Computed values

ZnCdPb2P3As (space group P1)
functional: PBEsol
density of states within about 0.2 eV of the Fermi energy: 0.042 states/eV per atom